Q: What does HSE give for Li3Bi intermetallic in No. 221?
A: The magnetization M is 0.00 μB/atom.

Task: estimate the r²SCAN result for TlIn5Zr2B8O24 in No. 148.
Answer: magnetization M 0.00 μB/atom

Q: What does r²SCAN give for GaZr4N4 (gallium zirconium nitride) in No. 63?
A: The magnetization M is 0.00 μB/atom.

Task: estimate the r²SCAN result for La5Ba2As3S4 in No. 160.
Answer: magnetization M 0.00 μB/atom